Calculated properties

With r2SCAN0, we obtain for GeSi₈As₇ (P2/m, monoclinic) a computed band gap of 1.63 eV.